Calculated properties

- ordered Hf₀.₅Ti₀.₅Te₂ (P2/c): rVV10 DOS near EF (about ±0.4 eV) 0.484 states/eV per atom
- PtTeO (P4/mmm): PBEsol DOS near EF (about ±0.4 eV) 0.555 states/eV per atom, Hill shear modulus 40.30 GPa, VRH-averaged elastic modulus E 110.7 GPa, highest Gamma-point phonon wavenumber of the calculated cell 322.9 cm^-1, Poisson's ratio (Voigt–Reuss–Hill average) 0.373, aggregate compressional wave velocity VP 4.250 km/s
- Mg₃IrO₆ (R3̄), (0001) in-plane biaxial strain of -1%: OFR2 DOS near EF (about ±0.4 eV) 0.619 states/eV per atom
- Sb₃Ga₃N₅As (P3m1), under 2 GPa: rev-vdW-DF2 DOS near EF (about ±0.4 eV) 0.261 states/eV per atom